crystal & method & remark & energy of substitutional W above the most favourable W configuration there [eV] & energy of the W–vacancy complex on Rh sites above the most stable W configuration there [eV] \\
\hline
transgranular (lattice) diffusion of W in fcc Rh & r²SCAN & this method missed its lab check & 0.00 & 1.73 \\